Computed values

Crystal, Case, Theory, Remark, Result
amorphous indium gallium zinc oxide with an atomic ratio of In:Ga:Zn = 1:4:1, "Ga atom (bonded to 4 O; 3.98 Å from the defect) at interstitial H (charge +1; as a hydroxyl; nearest metals Zn at 2.5 Å, Ga at 2.5 Å, Ga at 2.6 Å, Zn at 2.6 Å and Ga at 2.7 Å)", LAK on r²SCAN geometries, such values missed their lab check; a learned potential made the glass, nuclear quadrupole coupling constant C_Q of ⁷¹Ga 12.3 MHz
amorphous GaZnO_x (Ga/Zn = 1/1), "Ga atom (bonded to 4 O at 1.79 to 1.88 Å), pristine, quenched model 5", DFT-r2SCAN, such values missed their lab check; a learned potential made the glass, nuclear quadrupole coupling constant C_Q of ⁷¹Ga -19.2 MHz; asymmetry parameter η of the electric field gradient tensor 0.20